Simulation summary

Crystal	Space group	Method	Result
magnesium rhodium antimonide (MgRhSb)	F-43m	r2SCAN	unscreened plasma energy of free electrons 6.67 eV; lowest plasmon 3.06 eV; width of clear window above plasmon 0.00 eV; plasmonic quality −ε1/ε2 at 633 nm 0.28; sunlight absorbed by an opaque piece 33 %; daylight through a 10 nm film 43 %
RbYCu2Sb2	P-3m1	r2SCAN+rVV10	interband ε2 (3 eV) 8.6; interband ε2 (5 eV) 7.7
Sc-Au-Zn compound Sc2Au3Zn	P-3m1	r2SCAN	plasma frequency 4.14 eV; rms Fermi velocity 4.94 ×10⁵ m/s; resistivity times mean free path 15.1 ×10⁻¹⁶ Ω m²; lowest plasma frequency 3.76 eV; highest plasma frequency 4.32 eV; resistivity times mean free path along best axis 13.9 ×10⁻¹⁶ Ω m²
MgH2Cl2	C2/m	r2SCAN+rVV10	electron effective mass 0.48 electron masses